First-principles data

When rock-salt EuS (Fm-3m) is calculated with DFT-HSE06, the formation energy is -2.32 eV atom⁻¹. Measurements on EuS (Fm-3m) find a formation enthalpy of -451.9 kJ/mol (cubic, 298 K).

We ran LAK on kesterite Cu2ZnGeS4 and found that its formation energy is -0.63 eV atom⁻¹.